Simulation summary

Within r²SCAN, a Ga atom (bonded to 4 O; 3.28 Å from the defect) at interstitial H (charge -1; as a hydroxyl; nearest metals Zn at 2.3 Å, Zn at 2.5 Å, Zn at 2.6 Å, In at 2.7 Å and Ga at 3.3 Å) in amorphous InGaZnO4 (remark: not checked against measurements; a learned potential made the glass; it may ionize in a larger cell; metals trap two of the electrons, and in HSE06 such forms are almost never as stable as charge +1; without the cell's charged background, about 0.2 eV higher per unit of positive charge; with the core hole its sign may differ) is found to have an initial-state Ga 1s binding-energy shift (relative to its element's mean in the defect-free film) of -0.22 eV and an initial-state Ga 1s binding-energy shift (relative to the same atom without the defect) of -0.19 eV.